anatase TiO2 supercell of 8 formula units with 2 Y and 1 Mo substituting for Ti, stress-free P1 structure, lowest-energy arrangement identified, parent anatase axes, a ≤ b by DFT (LDA) (remark: the same calculation in r2SCAN+rVV10 missed its lab check; the anatase cell is partly reconstructed; the cell is polar, so this may be a frozen ferroelectric's response) → soft-mode frequency ωs in the a direction 231 cm-1, b-axis soft-mode frequency 56 cm-1, soft-mode frequency ωs in the c direction 396 cm-1, soft-mode fraction of the ionic dielectric tensor component ε_ion,aa 0.17, soft-mode dielectric strength normalised to the sum over all polar phonons (E ∥ b) 0.38, soft-mode fraction of the ionic dielectric tensor component ε_ion,cc 0.09
antipolar orthorhombic (Pbca) Hf0.5Zr0.5O2 with Mg on 3.12% of the cation sites and compensating vacancies on 1.56% of the O sites, clamped to the polar phase's (111) plane at +2% biaxial strain, in its own lowest orientation, one quasi-random Zr16Hf15MgO63 cell by DFT-PBEsol (remark: not checked against measurements) → computed bandgap (counting any defect levels) 3.72 eV
Cl at the Σ9 (221)[1-10] symmetric tilt grain boundary in fcc Ir, substituting for Ir, 1.13 solute atoms per nm² by DFT (r2SCAN) → shortest Cl-Ir contact 2.37 Å, net Bader charge of the Cl solute atom -0.34 e, normal expansion relative to the clean grain boundary 0.02 Å
dissociation step SiH3SiHSiH3(a) → SiH3SiH(a) + SiH3(a) on the Si-terminated (10-11) slab of hexagonal MoSi2 by harmonic transition-state theory on optB88-vdW//rev-vdW-DF2 (remark: the same calculation in rev-vdW-DF2 missed its lab check on barriers; a lower path, on which other bonds change too, may exist; the barrier may be far too high, as the path may not begin at the reactant's lowest pose) → log10 k_fwd (s⁻¹) at 200 °C 6.7, log10 k_fwd (s⁻¹) at 300 °C 7.6, log10 k_fwd (s⁻¹) at 400 °C 8.3